First-principles data

| crystal | space group | functional | theoretical energy gap [eV] |
|---|---|---|---|
| Cu2TcBr6 | P21/c, No. 14 | DFT-r2SCAN | 0.72 |